Task: estimate the r2SCAN result for an In atom (bonded to 6 O at 2.14 to 2.27 Å) in a-In₂O₃ (defect-free, melt-quenched sample 7) (remark: such values missed their lab check, which had only other elements; a learned potential made the glass).
Answer: ¹¹⁵In NMR quadrupolar coupling parameter C_Q 122 MHz and asymmetry parameter of the nuclear quadrupole interaction 0.77

Task: estimate the r2SCAN+rVV10 on r2SCAN geometries result for a single interstitial Rh atom in a-Zn₂SiO₄ (energetically preferred site of each cell, arithmetic mean over cells) (remark: not checked against measurements; a learned potential made the glass).
Answer: (+3/+1) CTL above the VBM 1.08 eV, (+1/0) CTL above the VBM 2.29 eV and (0/−1) CTL above the VBM 2.41 eV

Q: What does HSE06 give for the As_{Si}–Clᵢ complex in diamond cubic silicon (μ_tot(q = +1) = 1 μB, μ_tot(q = 0) = 0 μB, q = 0 in a metastable atomic configuration) (remark: one charge is never the lowest (negative U); one vibration describes it poorly; such barriers missed their lab check, and real ones can be far lower)?
A: The Marcus activation energy for electron capture by the defect in charge state +1 is 0.01 eV.

Q: What does BEEF-vdW on rev-vdW-DF2 geometries give for an ordered monolayer of the phosphonic acid C10H6F17O3P (R-PO(OH)2 → RPO3H* + ½ H2, R = 1H,1H,2H,2H-perfluorodecyl) on (0001) face of bare titanium (areal density 2.69 nm⁻², 1-molecule supercell) (remark: this kind of calculation missed its lab check; r2SCAN+rVV10's magnetism here may be an artefact; such changes were mostly too negative; a packing that reacted further is lower, so the layer may not last; without spin, though the layer may be magnetic)?
A: The coating-induced work function change is -0.83 eV.

Q: What does r2SCAN give for Cd on Y's site in rhombohedral YOF (space group R-3m)?
A: The minimum Cd–O interatomic distance in charge state +1 is 2.14 Å, the cadmium displacement from the lattice site in the +1 charge state is 0.44 Å, the minimum Cd–O interatomic distance in charge state 0 is 2.27 Å, the cadmium displacement from the lattice site in the 0 charge state is 0.03 Å, the minimum Cd–O interatomic distance in charge state -3 is 2.49 Å and the cadmium displacement from the lattice site in the -3 charge state is 0.50 Å.

Q: What does DD-RSH-CAM give for Crᵢ in C-type dysprosium oxide (remark: a lower state may be missing; less sure for a partly filled d or f shell; the host's gap may be too wide; this method missed its lab check)?
A: The (+4/+3) CTL above the VBM is 0.62 eV, the (+4/+3) CTL below the CBM is 6.11 eV, the (+3/+2) CTL above the VBM is 3.66 eV, the (+3/+2) CTL below the CBM is 3.07 eV, the (+2/+1) CTL above the VBM is 5.23 eV and the (+2/+1) CTL below the CBM is 1.50 eV.

Task: estimate the HISS result for P on Si's site next to a vacancy of Si in 4H-SiC (space group P63mc) (on the hexagonal site of Si and the quasi-cubic site of Si, net spin 3 μB at charge 0 and 2 μB at charge -1, in a metastable form at charge 0) (remark: such values missed their lab check).
Answer: E_rel (q = 0, from the q = -1 geometry) 0.41 eV, Huang–Rhys factor for lattice relaxation after the charge-state change -1 → 0, evaluated in charge state 0 6.0, energy of the effective phonon mode at charge 0, 1D configuration coordinate for the 0/-1 transition 61 meV, E_rel (q = -1, from the q = 0 geometry) 0.35 eV, Huang–Rhys factor for lattice relaxation after the charge-state change 0 → -1, evaluated in charge state -1 5.1 and energy of the effective phonon mode at charge -1, 1D configuration coordinate for the 0/-1 transition 60 meV

Task: estimate the ωB97M-V/SMD//B3LYP-D4 result for the aqueous-phase reaction of HF₂⁻ with Ge(GeH₃)(OH)₂-GeH₃ (Ge cluster model) that breaks the Ge-Ge bond (with 4 extra explicit water molecules and 1 M etchant, via an associative route) (remark: this method missed its lab check; the change with temperature is unreliable; ωB97M-V's barriers for Ge and SiGe are far above those from measured etch rates).
Answer: ΔG‡ at 80 °C (maximum rise in G from the reactants or any prior minimum) 130.1 kJ mol⁻¹ and log10 of the per-bond transition state theory rate in s⁻¹ at 80 °C in 1 M etchant -6.4

Q: What does PBEsol ΔSCF on r2SCAN+rVV10 geometries give for a surface O atom (bonded to H and 3 La, and to Zr of the adsorbate; donating an H bond to N; 0.1 Å below the adsorbate-free surface's top heavy atom) beside the adsorbed product of the step O-H* + Zr(NMe2)4 → O-Zr(NMe2)3* + HNMe2 on hydroxylated hexagonal La2O3(0001), with 10.0 OH per nm² (coverage 0.83 per nm²) (remark: its lab check passed, but had no case like this; one of several forms of this termination; the surface is metastable, as it has a lower form; the product may have lower forms; a little less sure, as it converged slowly)?
A: The binding energy Eb of the oxygen 1s level with respect to the vacuum level of the surface without adsorbates (calibrated to one measured line) is 534.13 eV.

Task: estimate the HISS + one-dimensional multiphonon theory with HSE06 coupling result for the Al_{Si}–C_{Si} complex in beta-silicon nitride (space group No. 176) (μ_tot(q = 0) = 1 μB, μ_tot(q = -1) = 0 μB, q = -1 in a metastable atomic configuration) (remark: from an extrapolated curve; other routes probably dominate; such values missed their lab check badly, and real capture can be far faster).
Answer: hole capture cross-section σp at 300 K via direct multiphonon emission, defect charge q = -1 before capture 2.8e-16 cm²

Task: estimate the PBEsol result for Ti2AlN (space group P63/mmc) (MAX-phase structure, in shear on (0001) along [1-100], other stresses relaxed) (remark: not checked against measurements).
Answer: engineering shear strain at peak shear stress 12.2 %

Q: What does HSE06 on r2SCAN geometries give for a Zn atom (bonded to 4 O; 3.78 Å from the defect) at an O vacancy with one H 2.6 Å away (charge +1; as H on metal; the missing O was bonded to 1 In and 3 Zn; the metals nearest to the vacant site are Zn at 2.4 Å, Zn at 2.6 Å, Zn at 2.7 Å, In at 2.9 Å and Zn at 3.1 Å) in amorphous In-Zn mixed oxide with a molar In-to-Zn ratio of 1:5 (remark: such values missed their lab check; a learned potential made the glass; includes a lasting rearrangement of the glass; the sign means little, as η is near 1)?
A: The nuclear quadrupole coupling constant C_Q of ⁶⁷Zn is -27.3 MHz.